{"formula": "Zn2PbSeS3", "sg": "Cm, monoclinic", "xc": "PBE0", "calculated minimum direct energy gap [eV]": 2.165}
{"formula": "ordered AlAs0.5Sb0.5", "sg": "I-42d, tetragonal", "case": "(001) in-plane biaxial strain of -1.2%", "xc": "HSE06", "calculated minimum direct energy gap [eV]": 1.936}
{"formula": "wurtzite AlAs", "sg": "P63mc", "xc": "HSE06", "calculated minimum direct energy gap [eV]": 2.547, "observed": "AlAs (F-43m): smallest direct gap 3.01 eV (300 K)"}
{"formula": "chalcopyrite AgInSe2", "case": "ε_[110] = -4.5%, uniaxial", "xc": "HSE03", "calculated minimum direct energy gap [eV]": 0.790, "observed": "unstrained AgInSe2 (I-42d): band gap 1.18 eV"}
{"formula": "Ca2TeI2", "sg": "R-3m, rhombohedral", "case": "keeping the Sr2TeI2 lattice", "xc": "GLLB-SC", "calculated minimum direct energy gap [eV]": 5.439}
{"formula": "B2NAs", "sg": "P-4m2", "xc": "SCAN", "calculated minimum direct energy gap [eV]": 0.147}
{"formula": "3R-WS2", "sg": "R3m, rhombohedral", "case": "(0001) in-plane biaxial strain of +4.5%", "xc": "HSE06+D3(BJ)", "calculated minimum direct energy gap [eV]": 1.740, "observed": "unstrained WS2 (3R, R3m): smallest direct gap 2.06 eV (77 K, A exciton transition energy, exciton binding not added)"}
{"formula": "Li2O", "sg": "Fm-3m", "xc": "DD-RSH-CAM", "calculated minimum direct energy gap [eV]": 9.189}
{"formula": "BaGa2Se4", "sg": "I4/m", "xc": "HSE06", "calculated minimum direct energy gap [eV]": 3.470}
{"formula": "ordered Ge0.25Si0.75", "sg": "P3m1, trigonal", "xc": "HISS+SOC", "calculated minimum direct energy gap [eV]": 1.670}
{"formula": "Pb3Nb2O8", "sg": "R-3m, rhombohedral", "case": "keeping the Ba3Nb2O8 lattice", "xc": "r²SCAN+rVV10", "calculated minimum direct energy gap [eV]": 3.673}
{"formula": "CaLaAgSe3", "sg": "P2_1/m, monoclinic", "case": "keeping the CaLaAgTe3 lattice", "xc": "HISS+SOC", "calculated minimum direct energy gap [eV]": 2.405}
{"formula": "TiSiO4", "sg": "Pmc21", "xc": "DD-r²SCANH", "calculated minimum direct energy gap [eV]": 5.274}
{"formula": "ordered Sc0.5Ga0.5N", "sg": "R-3m, rhombohedral", "case": "ε_[11-20] = +2.4%, uniaxial", "xc": "SCAN+rVV10", "calculated minimum direct energy gap [eV]": 3.203}
{"formula": "Cd2ZnSeTe2", "sg": "Imm2, orthorhombic", "xc": "HISS+SOC", "calculated minimum direct energy gap [eV]": 1.565}
{"formula": "Ba2OBrI", "sg": "C2/m", "case": "on the lattice of Sr2OBrI", "xc": "HSE06", "calculated minimum direct energy gap [eV]": 4.340}